First-principles data

PBEsol predicts that TaRh2Ga(110) surface in P4/mmm (4.1 Å film) has a density of states within about 0.2 eV of the Fermi level of 0.699 states/eV per atom.

r²SCAN gives Sc3Ru3BP2(10-10) surface in P-62m (22.6 Å film) a density of states within about 0.2 eV of the Fermi level of 0.319 states/eV per atom.

WC gives the (110) surface of Y2PdGa in P4/mmm (9.9 Å film) (remark: doubtful) a density of states within about 0.2 eV of the Fermi level of 0.683 states/eV per atom.

LDA predicts that ZrCr2Al4 in I4/mmm has a density of states within about 0.2 eV of the Fermi level of 0.806 states/eV per atom.

PBEsol gives a slab cut parallel to the (110) plane of ScPtGaAl (about 12 Å thick (on the ordered crystal's own axes), with Ti for the outermost Sc) a density of states within about 0.2 eV of the Fermi level of 0.589 states/eV per atom.

TASK gives a (11-20) film of CaNbB4 (about 8 Å thick, with Ba for the outermost Ca) a density of states within about 0.2 eV of the Fermi level of 0.307 states/eV per atom.

HSE03 gives TaGa2Al(100) surface in I4/mmm (3.8 Å film) (remark: doubtful) a density of states within about 0.2 eV of the Fermi level of 0.810 states/eV per atom.

HISS gives a slab cut parallel to the (100) plane of Ca3Mg2Zn2 (about 11 Å thick (on the ordered crystal's own axes), with Cd for the outermost Mg) a density of states within about 0.2 eV of the Fermi level of 0.604 states/eV per atom.